Task: estimate the hybrid DFT (HSE06) result for orthorhombic Cs2BaSrSb2 (space group Pccm) (1 + 1 superlattice).
Answer: avg. distance from Ba to its 4 NNs 3.472 angstrom